Simulation summary

According to PBEsol, Rb2I2Br3Cl in R3m has an electron effective mass of 0.94 m_e.
At the r²SCAN+rVV10 level, ordered Cd0.5Zn0.5Se0.25Te0.75 in P3m1 shows an electron effective mass of 0.11 m_e.